First-principles data

decomposition of surface-bound CH$_{3}$C(CH$_{2}$)CH$_{2}$ to surface-bound CH$_{3}$C(CH)CH$_{2}$ and hydrogen adatom on Mo(321); optB88-vdW//rev-vdW-DF2 (remark: the same calculation in rev-vdW-DF2 missed its lab check); intrinsic activation energy of the surface step, from the adsorbed reactant 0.97 eV
a-In-Zn-O (cation ratio In:Zn = 1:5), In atom (bonded to 5 O at 2.12 to 2.24 Å), sample 1, generated by quenching, no defect introduced; HSE06 on r2SCAN geometries (remark: such values missed their lab check, which had only other elements; a learned potential made the glass); C_Q (e²qQ/h) of ¹¹⁵In -167 MHz
4H-SiC, Mo$_\text{Si}$, at a cubic (k) Si lattice site, total spin moment 1 μB in the +1 charge state and 2 μB in the 0 charge state; DD-r2SCAN; (0/+) defect level above the top of the valence band 1.24 eV; (0/+) defect level below the bottom of the conduction band 2.26 eV
a free-standing (001) film of 11 cation layers cut from rutile (P42/mnm) SnO2, bare; r2SCAN+rVV10 (remark: not checked against measurements); surface formation energy (mean of both faces) 2.35 J/m²; energy relative to bulk rutile (P42/mnm) 602.2 meV per cation; magnitude of the vacuum-level offset between the two faces 0.00 eV
bare Ru(0001) surface, surface Ru atom (bonded to 9 Ru, and to N and Hf of the adsorbate; 0.2 Å above the adsorbate-free surface's top heavy atom; one of 2 alike) beside intact adsorbed Hf(NEtMe)4, adsorbate coverage of 0.63 per nm²; r2SCAN ΔSCF on r2SCAN+rVV10 geometries (remark: its lab check passed, but had no case like this); Ru 3d5/2 core-electron binding energy (CEBE) from E$_{F}$ on a scale anchored to one measured line 279.71 eV; ΔBE(Ru 3d5/2) vs. the substrate peak -0.28 eV; initial-state contribution to the Ru 3d5/2 core-level shift relative to the substrate peak -0.30 eV; final-state contribution to the Ru 3d5/2 core-level shift relative to the substrate peak 0.02 eV
InP (F$\bar{4}$3m), under [100] uniaxial compressive stress; DFT-r2SCAN; transverse strain perpendicular to the loading direction and to [010] at 0.8% compressive strain 0.3 %; transverse strain perpendicular to the loading direction and to [010] at 2% compressive strain 0.7 %; transverse strain perpendicular to the loading direction and to [010] at 4% compressive strain 1.5 %; transverse strain perpendicular to the loading direction and to [010] at 6% compressive strain 2.2 %; transverse strain perpendicular to the loading direction and to [010] at 8% compressive strain 3.1 %; transverse strain perpendicular to the loading direction and to [010] at 10% compressive strain 3.9 %
zinc-blende BP, W$_\text{B}$, defects of charge -1 at 1 × 10²⁰ cm⁻³, no scattering by free electrons or holes; PBEsol (partly with r2SCAN force constants) + T-matrix and Boltzmann transport (remark: the same calculation in r2SCAN missed its lab check on dopants that give free carriers; from a small supercell, whose images affect the defect strongly); phonon thermal conductivity k$_{ph}$ at 300 K for a Casimir length of 20 nm 24.4 W/m-K; phonon thermal conductivity k$_{ph}$ at 300 K for a Casimir length of 100 nm 50.2 W/m-K; phonon thermal conductivity k$_{ph}$ at 300 K for a Casimir length of 1000 nm 74.7 W/m-K
α-cristobalite SiO2(101) with 4.9 single silanols per nm², etch step (*CH2)2(*O)SiF + H(g) → (*CH2)(*O)SiF• + *CH3 (H• breaking the Si-C back bond, from the C side; CH2 in place of two of the site's O neighbours), 1.63 nm² cell; ωB97M-V//r2SCAN+rVV10 (remark: not checked against measurements); pre-reaction adsorption energy, negative for a bound state 0.04 eV
AcBbA BcCaB → AcBbA CaAbC sliding pathway of bilayer α-In$_{2}$Se$_{3}$ with its four-coordinate sides face to face, out-of-plane pressure of 0.5 GPa, stacking labeled bottom to top, anions in uppercase; rev-vdW-DF2 (remark: not checked against measurements; a layer's own planes slip at some shifts, so it may keep its form only by symmetry; sensitive to the choice of valence shells; a change to the β form may be easier than sliding); barrier height along the sliding path 26.64 meV per unit cell; lateral sliding barrier divided by the in-plane cell area 1.869 meV/Å²
a-Ga-Zn-O (cation ratio Ga:Zn = 1:1), H atom (of a hydroxyl; nearest O at 0.977 and 2.00 Å; its O has Zn at 2.05 Å (which has 4 O), Zn at 2.05 Å (4 O), Ga at 2.19 Å (5 O)) at interstitial H (charge +1; as a hydroxyl; nearest metals Zn at 2.4 Å, Zn at 2.4 Å, Zn at 2.5 Å, Ga at 2.6 Å and Ga at 2.7 Å); HSE06 on r2SCAN geometries (remark: such values missed their lab check, which had only other elements; a learned potential made the glass; includes a lasting rearrangement of the glass); ²H NMR quadrupolar coupling parameter C_Q 0.259 MHz; EFG tensor asymmetry 0.07
reaction Co(acac)* → Co* + acac* on Si-terminated CoSi2(111), acac: acetylacetonate; r2SCAN+rVV10//rev-vdW-DF2 (remark: the same calculation in rev-vdW-DF2 missed its lab check; the barrier may be too low, as DFT didn't follow the whole path); intrinsic activation energy of the surface step, from the adsorbed reactant 0.58 eV
In-Ga-Zn oxide (amorphous, 3:1:2 metal atomic ratio), O atom (bonded to 2 In and 2 Zn at 1.94 to 2.10 Å), sample 1, generated by quenching, no defect introduced; DFT-r2SCAN (remark: such values missed their lab check; a learned potential made the glass; the sign means little, as η is near 1); C_Q(¹⁷O) -2.23 MHz; EFG tensor asymmetry 0.96
gas-phase reaction In(NEtMe)3 + H2S → In(NEtMe)2(SH) + HNEtMe; ωB97M(2)//PBE0-D3(BJ) (remark: not checked against measurements); ΔrH(298 K) -83.6 kJ/mol
H/Si(100)-(2×1) (1 H per dimer atom) vs a-SiO$_{2}$ (OH density 4.1 nm⁻²), initial uptake of B2H6 with no inhibitor, under 10 Pa of precursor; transition-state theory on optB88-vdW//r2SCAN+rVV10 (no better than guessing on published processes) (remark: r2SCAN+rVV10 missed its lab check on sticking probabilities; first steps on ideal surfaces, not a film's selectivity; one patch of a glass that a learned potential made; the slab has a lower form; this approach missed its lab check on selectivity; uptake on H-terminated Si may be too low); base-10 logarithm of the ratio of uptake rates on H-passivated Si versus SiO$_{2}$ at 400 °C -3.9; base-10 logarithm of the ratio of uptake rates on H-passivated Si versus SiO$_{2}$ at 500 °C -3.2; base-10 logarithm of the ratio of uptake rates on H-passivated Si versus SiO$_{2}$ at 600 °C -2.6
gas-phase dissociation Se(NMe2)2⁺ → Se(NMe2)⁺ + NMe2; ωB97M-V//ωB97X-D3(BJ) (remark: not checked against measurements); ΔE$_{diss}$(0 K) 2.27 eV
amorphous Al$_{2}$O$_{3}$ with 7.2 OH per 100 Å² of surface, reaction O-H* + MoCl5 → O-MoCl4* + HCl at a full inhibitor layer of dichlorodimethylsilane (bound by SiMe2Cl2 + H* → SiC2H6Cl* + HCl; 3.6 per nm²), less one molecule per cell,, 1.11 nm² supercell; r2SCAN+rVV10 (remark: one patch of a glass that a learned potential made; the slab has a lower form); transition-state H–Cl distance (reacting atoms) 1.55 Å; transition-state Mo–O distance (reacting atoms) 1.84 Å; transition-state O–H distance (reacting atoms) 1.17 Å; transition-state Mo–Cl distance (reacting atoms) 2.85 Å
pseudomorphically strained Pd thin film on an adsorbate-free TiC(100) substrate, 2 ML; r2SCAN+rVV10; work function (WF) 5.31 eV; nearest-neighbor distance from the first layer to substrate C 2.00 Å; average Bader charge of the first-layer atoms -0.10 e; size of the outermost atomic layer's Hirshfeld spin moment, per atom 0.00 Bohr magnetons; ε$_{d}$ − E$_{F}$ (top layer) -1.31 eV
wurtzite AlN with Y on 25% of the cation sites, with the dopants filling adjacent basal planes in turn, stress-free, Al36Y12N48 cell; DFT-PBEsol (remark: not checked against measurements); a lattice parameter 3.251 Å; cell parameter c 5.292 Å
In-Ga-Zn oxide (amorphous, 2:1:1 metal atomic ratio), O atom (bonded to 2 In, 1 Ga and 1 Zn; to 1 In, 1 Ga and 1 Zn without the defect; 3.57 Å from the defect) at an O vacancy holding one H (charge -1; as H on metal; the missing O was bonded to 2 In and 2 Zn; nearest metals Zn at 1.5 Å, Zn at 2.1 Å, In at 2.5 Å, In at 2.5 Å and In at 2.9 Å); DFT-r2SCAN (remark: not checked against measurements; a learned potential made the glass; it may ionize in a larger cell; metals trap two of the electrons, and in HSE06 such forms are almost never as stable as charge +1; includes a lasting rearrangement of the glass; without the cell's charged background, about 0.2 eV higher per unit of positive charge; with the core hole its sign may differ); initial-state O 1s binding energy relative to the average for oxygen in the defect-free film 0.37 eV; change in the atom's initial-state O 1s binding energy on introducing the defect 0.43 eV
a shorted capacitor of tetragonal (P4mm) BaTiO3 (001) between RuO2-ended SrRuO3(001) electrodes, 17 cation planes thick, ending in BaO, cubic perovskite SrRuO3 strained to fit the film, abrupt single-domain model, with Pb in place of all the outermost cations at its top interface, polarized away from the top interface, at the interface that the polarization points away from; r2SCAN+rVV10 (remark: not checked against measurements); areal density of contacts between oxygen in the film and ruthenium in the electrode 6.4 per nm²; shortest distance from a film oxygen atom to an electrode ruthenium atom 1.95 Å; avg. contact length, film O to electrode Ru 1.95 Å; areal density of contacts between lead in the film and ruthenium in the electrode 25.4 per nm²; shortest distance from a film lead atom to an electrode ruthenium atom 3.48 Å; avg. contact length, film Pb to electrode Ru 3.48 Å
GaN, P$_\text{N}$–Ca$_\text{Ga}$ complex, charge +1, C1 symmetry, local vibrational mode: the 2nd highest of 3, in a phonon gap; DFT-r2SCAN; normalized kinetic energy distribution (KED) weight in the mode for a neighboring N atom 1.82 Å away from the defect's P 0.61; fraction of the mode's kinetic energy localized on the defect's P atom 0.18; fraction of the mode's kinetic energy on a Ga atom 2.15 Å from the defect's P atom 0.08
gas-phase dissociative ionization e⁻ + SiMe(OH)2 → SiMe(OH)⁺ + OH + 2 e⁻; PBE0-D3(BJ)//ωB97X-D3(BJ) (remark: not checked against measurements); thermochemical threshold at 0 K 11.97 eV
hcp Ru(10$\bar{1}$0) with a thin TaN capping layer generated by melt-quench, overlayer of 43 atoms/nm², averaged over 2 samples, substrate cut with a first interlayer spacing of 0.78 Å, surface cell area 92 Å²; r2SCAN + Boltzmann transport (remark: this method missed its lab check; a learned potential made the layer); fraction of drift momentum lost in surface scattering, 1 - p (0 if specular) 0.722; surface-scattering contribution to the resistivity–thickness product per surface, thick-film limit, averaged over current directions 4.88 μΩ cm nm; (ρ − ρ$_{bulk}$)·d per surface of a thick film, current parallel to [1$\bar{2}$10] 6.34 μΩ cm nm; (ρ − ρ$_{bulk}$)·d per surface of a thick film, current parallel to [0001] 3.42 μΩ cm nm
In-Ga-Zn oxide (amorphous, 1:1:4 metal atomic ratio), O atom (neighbours Ga at 1.86 Å (which has 4 O), Zn at 1.90 Å (4 O), Zn at 1.96 Å (4 O), Zn at 2.09 Å (5 O)), sample 1, generated by quenching, no defect introduced; r2SCAN ΔSCF (remark: not checked against measurements; a learned potential made the glass); O 1s XPS binding energy shift vs. the mean over O atoms in the defect-free film 0.12 eV